Computed values

formula, symmetry, functional, c44 [GPa], Poisson's ratio (Voigt–Reuss–Hill average), polycrystalline longitudinal elastic wave velocity vl [km s⁻¹], vt (polycrystal) [km s⁻¹], θD^el [K]
Sc3IrCuNiAl3, P-62m, PET-OMat-S (machine-learned potential), 45.00, 0.393, 4.871, 2.044, 267.9
Au4Zn, I4/mmm, MACE-MPA-0 (machine-learned potential), 28.47, 0.439, 2.986, 0.982, 128.4